Simulation summary

Compound & System & Functional & Remark & log10 θeq of the intact molecule at 250 °C, neglecting reactions \\
\hline
bare W(110) & HfCl4 adsorbed on a full inhibitor layer of C6H6 (bound by C6H6 → C6H5* + ½ H2; 2.7 per nm²), 1.48 nm² cell, gas at 10 Pa & transition-state theory on rev-vdW-DF2//r2SCAN+rVV10 & not checked against measurements; with estimated vibrations & -9.7 \\